compound  symmetry  functional  remark  most imaginary phonon frequency [cm-1]  highest phonon frequency [cm-1]  highest longitudinal phonon frequency at gamma [cm-1]
O4STe  Ima2  r²SCAN  has imaginary modes  -48  1009  1009